DFT results

Mg2Ti3O8 (space group P63mc) / r²SCAN / optical dielectric constant calculated with r2SCAN 4.57
Pd$_3$CuZn$_4$ (space group P4/mmm, tetragonal) / r²SCAN / bulk modulus B$_0$ 152 GPa
Gd$_3$YO$_6$ (11$\bar{2}$3) (space group R$\bar{3}$, rhombohedral) / r2SCAN+rVV10 / E$_{surf}$ 1.5 J/m2
Hf5NbC6 (space group C2/m) / r²SCAN / shear modulus G 205 GPa / Young's modulus 487 GPa
HgP2 (space group P43212) / HSE06 / calculated direct gap E$_g$^dir 1.92 eV / calculated electronic band gap E$_g$ with SOC included 1.82 eV / density ρ 6.32 g/cm3
Rb$_3$YV$_2$O$_8$ (0001) (space group P$\bar{3}$m1, trigonal) / r²SCAN / VBM depth below vacuum 6.0 eV
Mg$_2$Pt (space group Fd$\bar{3}$m, cubic) / r²SCAN / bulk modulus B$_0$ 87 GPa
3C-SiC (space group F$\bar{4}$3m, cubic) / r²SCAN / density ρ 3.22 g/cm3 / formation energy ΔE$_{cp}$ relative to the most competing phases -299 meV atom⁻¹ / cohesive energy per atom 6.44 eV/atom; vs experimental value: density = 3.2 g/cm³ (cubic, 298 K), cohesive energy = 1239.9 kJ/mol (3C, 298 K, enthalpy of atomisation from thermochemical data)